{"compound": "monoclinic HfO2", "space_group": "P21/c", "system": "vacancy of Hf, net spin 1 μB at charge -1 and 0 μB at charge -2, in a metastable form at charge -1", "method": "DFT-HSE06", "remark": "one charge is never the lowest (negative U); the host also self-traps holes; such energies were too low in their lab check", "vertical emission energy if radiative (hole capture at charge -2) [eV]": 0.51, "vertical photoionization energy (hole release from charge -1) [eV]": 3.65}